- GaN, Li–F complex (Li(Ga)–F(N)), charge +1, spin 1/2, about Cs symmetry, nucleus: Ga with 4 N at 1.93 to 1.94 Å, 1.94 Å from the atom with the most spin: DD-PBE0 on HSE06 geometries ⁶⁹Ga quadrupole coupling constant 7.81 MHz, local spin population from Voronoi analysis -0.003 electrons